DFT results

| Crystal | Case | Method | Remark | Result |
|---|---|---|---|---|
| Ga-doped tetragonal (P42/nmc) Hf₀.₅Zr₀.₅O₂ with Ga on 6.25% of cation sites and compensating vacancies on 1.56% of O sites | in-plane cell vectors of the polar phase's (001) plane scaled by +1% biaxial strain, own orientation of lowest energy, one special quasi-random Hf₁₅Zr₁₅Ga₂O₆₃ cell | r²SCAN+rVV10 | the tetragonal cell is distorted, and is tetragonal only on average; the atoms moved further after the cell was relaxed, which leaves some stress | effective coordination number of Ga 4.2; mean bond length of Ga 1.894 Å; effective coordination number of Hf 6.2; mean bond length of Hf 2.114 Å; effective coordination number of Zr 6.3; mean bond length of Zr 2.140 Å |
| antipolar orthorhombic (Pbca) Hf0.5Zr0.5O2 with Gd on 6.25% of the cation sites, Ga on 6.25% of the cation sites and compensating vacancies on 3.12% of the O sites | stress-free, one quasi-random Hf14Zr14Gd2Ga2O62 cell | r²SCAN+rVV10 | - | effective coordination number of Ga 5.2; mean bond length of Ga 1.986 Å; effective coordination number of O 3.3; mean bond length of O 2.127 Å |
| layered hexagonal (held flat) Ga0.75Sc0.25N with In on 2.08% of the cation sites | stress-free, one quasi-random Ga35Sc12InN48 cell | r²SCAN+rVV10 | - | effective coordination number of Ga 3.9; mean bond length of Ga 1.985 Å; effective coordination number of Sc 4.6; mean bond length of Sc 2.119 Å; effective coordination number of In 4.5; mean bond length of In 2.152 Å |
| GaN with 4.17% cation-site Nd doping in the layered-hexagonal (h-BN-type) phase, layers held planar | fully relaxed Ga₄₆Nd₂N₄₈ supercell, one special quasi-random structure | r²SCAN+rVV10 | - | effective coordination number of Ga 3.5; mean bond length of Ga 1.943 Å; effective coordination number of Nd 4.4; mean bond length of Nd 2.278 Å; effective coordination number of N 3.4; mean bond length of N 1.945 Å |
| zinc blende GaN doped with 25% Y on the cation sites | fully relaxed Ga₃₆Y₁₂N₄₈ supercell, one special quasi-random structure | r²SCAN+rVV10 | - | effective coordination number of Ga 4.0; mean bond length of Ga 1.968 Å; effective coordination number of Y 4.0; mean bond length of Y 2.215 Å; effective coordination number of N 3.7; mean bond length of N 2.000 Å |
| cubic zinc-blende GaN with 12.5% of the cations substituted by Ca and 12.5% by Ti | fully relaxed Ga₃₆Ca₆Ti₆N₄₈ supercell, one special quasi-random structure | r²SCAN+rVV10 | - | effective coordination number of Ga 3.9; mean bond length of Ga 1.957 Å; effective coordination number of Ti 3.9; mean bond length of Ti 1.922 Å; effective coordination number of Ca 4.0; mean bond length of Ca 2.255 Å |
| (Zn, Nb)-codoped GaN in the rocksalt structure (4.17% and 2.08% of cation sites, respectively) | fully relaxed Ga₄₅Zn₂NbN₄₈ supercell, one special quasi-random structure | r²SCAN+rVV10 | - | effective coordination number of Ga 6.0; mean bond length of Ga 2.106 Å; effective coordination number of Nb 6.0; mean bond length of Nb 2.097 Å; effective coordination number of Zn 6.0; mean bond length of Zn 2.191 Å |
| layered hexagonal (held flat) GaN with Lu on 8.33% of the cation sites | clamped to the wurtzite phase's (0001) plane at -1% biaxial strain, one quasi-random Ga44Lu4N48 cell | r²SCAN+rVV10 | - | effective coordination number of Ga 3.1; mean bond length of Ga 1.835 Å; effective coordination number of Lu 4.3; mean bond length of Lu 2.128 Å; effective coordination number of N 3.0; mean bond length of N 1.841 Å |
| polar orthorhombic (Pca21) ZrO₂ with Ga on 6.25% of the cation sites and compensating vacancies on 1.56% of the O sites | (111) film, +1% epitaxial strain, one Zr₃₀Ga₂O₆₃ SQS supercell | r²SCAN+rVV10 | - | effective coordination number of Ga 4.9; mean bond length of Ga 1.965 Å; effective coordination number of Zr 6.5; mean bond length of Zr 2.142 Å; effective coordination number of O 3.3; mean bond length of O 2.131 Å |
| (Zn, Ti)-codoped GaN in the rocksalt structure (16.7% and 16.7% of cation sites, respectively) | fully relaxed Ga₃₂Zn₈Ti₈N₄₈ supercell, one special quasi-random structure | r²SCAN+rVV10 | - | effective coordination number of Ga 5.9; mean bond length of Ga 2.107 Å; effective coordination number of Ti 5.5; mean bond length of Ti 2.066 Å; effective coordination number of Zn 5.9; mean bond length of Zn 2.178 Å |
| perovskite SrTiO₃ supercell of 4 formula units with 2 Ti replaced by Ga and 1 O removed | lowest arrangement found, stress-free, space group Amm2 | r²SCAN+rVV10 | not checked against measurements | effective coordination number of Ga 4.8; largest displacement of Ga from its ideal site 0.20 Å; mean bond length of Ti 1.911 Å; shortest bond of Ti 1.775 Å; effective coordination number of Ti 5.3; largest displacement of Ti from its ideal site 0.10 Å |
| wurtzite GaN with 16.7% Gd on the cation sublattice | fully relaxed Ga₄₀Gd₈N₄₈ supercell, one special quasi-random structure | r²SCAN+rVV10 | - | effective coordination number of Ga 4.0; mean bond length of Ga 1.960 Å; effective coordination number of Gd 4.0; mean bond length of Gd 2.244 Å; effective coordination number of N 3.7; mean bond length of N 1.978 Å |
| wurtzite GaN with 16.7% B on the cation sublattice | (0001) film, -1% epitaxial strain, one Ga₄₀B₈N₄₈ SQS supercell | r²SCAN+rVV10 | - | effective coordination number of Ga 4.0; mean bond length of Ga 1.924 Å; effective coordination number of B 3.8; mean bond length of B 1.615 Å; effective coordination number of N 3.3; mean bond length of N 1.818 Å |
| zincblende GaN doped with O on 6.25% of anion sites and compensated by vacancies on 2.08% of cation sites | Ga₄₇N₄₅O₃ supercell, cell shape and volume relaxed to zero stress | r²SCAN+rVV10 | - | effective coordination number of Ga 4.0; mean bond length of Ga 1.939 Å; effective coordination number of N 4.0; mean bond length of N 1.941 Å; effective coordination number of O 3.0; mean bond length of O 1.897 Å |
| Zn/O co-doped GaN (8.33% Zn on metal sites, 8.33% O on anion sites) constrained to the flat-layered hexagonal geometry | fully relaxed Ga₄₄Zn₄N₄₄O₄ supercell, one special quasi-random structure | r²SCAN+rVV10 | - | effective coordination number of Ga 3.6; mean bond length of Ga 1.937 Å; effective coordination number of Zn 3.5; mean bond length of Zn 1.996 Å; effective coordination number of N 3.6; mean bond length of N 1.940 Å |
| layered hexagonal (held flat) GaN with Zn on 25% of the cation sites and Si on 25% of the cation sites | stress-free, one quasi-random Ga24Zn12Si12N48 cell | r²SCAN+rVV10 | - | effective coordination number of Ga 3.6; mean bond length of Ga 1.933 Å; effective coordination number of Zn 3.7; mean bond length of Zn 2.016 Å; effective coordination number of Si 3.7; mean bond length of Si 1.780 Å |
| P21/c-phase Hf₀.₅Zr₀.₅O₂ with 6.25% of cation sites La, 6.25% of cation sites Ga and 3.12% of O sites vacant to compensate charge | fully relaxed Hf₁₄Zr₁₄La₂Ga₂O₆₂ supercell, one special quasi-random structure | r²SCAN+rVV10 | - | effective coordination number of Ga 4.6; mean bond length of Ga 1.961 Å; effective coordination number of O 3.3; mean bond length of O 2.126 Å |
| wurtzite-type GaN substituted with magnesium on 12.5% of the cation sites and compensating nitrogen vacancies on 4.17% of the nitrogen sites | fully relaxed Ga₄₂Mg₆N₄₆ supercell, one special quasi-random structure | r²SCAN+rVV10 | - | effective coordination number of Ga 3.9; mean bond length of Ga 1.943 Å; effective coordination number of Mg 3.2; mean bond length of Mg 1.995 Å; effective coordination number of N 4.0; mean bond length of N 1.948 Å |
| GaN with 25% cation-site Er doping in the layered-hexagonal (h-BN-type) phase, layers held planar | fully relaxed Ga₃₆Er₁₂N₄₈ supercell, one special quasi-random structure | r²SCAN+rVV10 | - | effective coordination number of Ga 3.6; mean bond length of Ga 1.976 Å; effective coordination number of Er 4.7; mean bond length of Er 2.237 Å; effective coordination number of N 3.6; mean bond length of N 2.021 Å |
| wurtzite GaN with Sc on 25% of the cation sites | stress-free, one quasi-random Ga36Sc12N48 cell | r²SCAN+rVV10 | - | effective coordination number of Ga 4.0; mean bond length of Ga 1.955 Å; effective coordination number of Sc 4.0; mean bond length of Sc 2.075 Å; effective coordination number of N 3.9; mean bond length of N 1.978 Å |
| non-polar orthorhombic (Pbcn) Hf0.5Zr0.5O2 with Ga on 6.25% of the cation sites and Ta on 6.25% of the cation sites | stress-free, one quasi-random Hf14Zr14Ga2Ta2O64 cell | r²SCAN+rVV10 | - | effective coordination number of Ga 5.8; mean bond length of Ga 2.007 Å; effective coordination number of Hf 5.8; mean bond length of Hf 2.077 Å; effective coordination number of Zr 5.8; mean bond length of Zr 2.094 Å |
| (Zn, Ti)-codoped GaN in the rocksalt structure (4.17% and 4.17% of cation sites, respectively) | fully relaxed Ga₄₄Zn₂Ti₂N₄₈ supercell, one special quasi-random structure | r²SCAN+rVV10 | - | effective coordination number of Ga 6.0; mean bond length of Ga 2.105 Å; effective coordination number of Ti 5.8; mean bond length of Ti 2.084 Å; effective coordination number of Zn 6.0; mean bond length of Zn 2.184 Å |
| wurtzite GaN with Lu on 33.3% of the cation sites | (0001) film at 0% biaxial strain, one quasi-random Ga32Lu16N48 cell | r²SCAN+rVV10 | - | effective coordination number of Ga 4.0; mean bond length of Ga 1.969 Å; effective coordination number of Lu 4.0; mean bond length of Lu 2.168 Å; effective coordination number of N 3.7; mean bond length of N 2.012 Å |
| non-polar orthorhombic (Pbcn) Hf0.5Zr0.5O2 with Ga on 12.5% of the cation sites and Ta on 12.5% of the cation sites | stress-free, one quasi-random Hf12Zr12Ga4Ta4O64 cell | r²SCAN+rVV10 | - | effective coordination number of Ga 5.6; mean bond length of Ga 2.003 Å; effective coordination number of Hf 5.7; mean bond length of Hf 2.074 Å; effective coordination number of Zr 5.7; mean bond length of Zr 2.088 Å |
| (Zn, Ti) co-doped layered hexagonal GaN with 25% Zn and 25% Ti on the cation sites, layers held flat | fully relaxed Ga₂₄Zn₁₂Ti₁₂N₄₈ supercell, one special quasi-random structure | r²SCAN+rVV10 | - | effective coordination number of Ga 4.0; mean bond length of Ga 1.972 Å; effective coordination number of Zn 4.0; mean bond length of Zn 2.052 Å; effective coordination number of Ti 4.1; mean bond length of Ti 1.964 Å |
| cubic zinc-blende GaN with 12.5% of the cations substituted by Mg and 12.5% by Zr | fully relaxed Ga₃₆Mg₆Zr₆N₄₈ supercell, one special quasi-random structure | r²SCAN+rVV10 | - | effective coordination number of Ga 4.0; mean bond length of Ga 1.955 Å; effective coordination number of Zr 4.0; mean bond length of Zr 2.057 Å; effective coordination number of Mg 4.0; mean bond length of Mg 2.056 Å |
| layered hexagonal (held flat) GaN with Dy on 33.3% of the cation sites | stress-free, one quasi-random Ga32Dy16N48 cell | r²SCAN+rVV10 | - | effective coordination number of Ga 3.6; mean bond length of Ga 1.983 Å; effective coordination number of Dy 4.6; mean bond length of Dy 2.265 Å; effective coordination number of N 3.5; mean bond length of N 2.042 Å |
| layered hexagonal (held flat) GaN with Lu on 16.7% of the cation sites | clamped to the wurtzite phase's (0001) plane at -3% biaxial strain, one quasi-random Ga40Lu8N48 cell | r²SCAN+rVV10 | - | effective coordination number of Ga 3.2; mean bond length of Ga 1.857 Å; effective coordination number of Lu 4.0; mean bond length of Lu 2.157 Å; effective coordination number of N 3.0; mean bond length of N 1.878 Å |
| wurtzite GaN with Sr on 12.5% of the cation sites and Hf on 12.5% of the cation sites | stress-free, one quasi-random Ga36Sr6Hf6N48 cell | r²SCAN+rVV10 | - | effective coordination number of Ga 3.9; mean bond length of Ga 1.961 Å; effective coordination number of Hf 4.0; mean bond length of Hf 2.056 Å; effective coordination number of Sr 4.1; mean bond length of Sr 2.406 Å |
| halite-type GaN with scandium replacing 20.8% of the host cations | fully relaxed Ga₃₈Sc₁₀N₄₈ supercell, one special quasi-random structure | r²SCAN+rVV10 | - | effective coordination number of Ga 5.9; mean bond length of Ga 2.120 Å; effective coordination number of Sc 6.0; mean bond length of Sc 2.191 Å; effective coordination number of N 5.9; mean bond length of N 2.133 Å |
| cubic zinc-blende GaN with 25% of the cations substituted by Ca and 25% by Hf | fully relaxed Ga₂₄Ca₁₂Hf₁₂N₄₈ supercell, one special quasi-random structure | r²SCAN+rVV10 | - | effective coordination number of Ga 3.8; mean bond length of Ga 1.975 Å; effective coordination number of Hf 3.9; mean bond length of Hf 2.049 Å; effective coordination number of Ca 3.9; mean bond length of Ca 2.293 Å |
| polar orthorhombic (Pca21) ZrO₂ with Ga on 6.25% of the cation sites and Nb on 6.25% of the cation sites | fully relaxed Zr₂₈Ga₂Nb₂O₆₄ supercell, one special quasi-random structure | r²SCAN+rVV10 | - | effective coordination number of Ga 5.5; mean bond length of Ga 2.014 Å; effective coordination number of Zr 6.6; mean bond length of Zr 2.139 Å; effective coordination number of Nb 6.3; mean bond length of Nb 2.033 Å |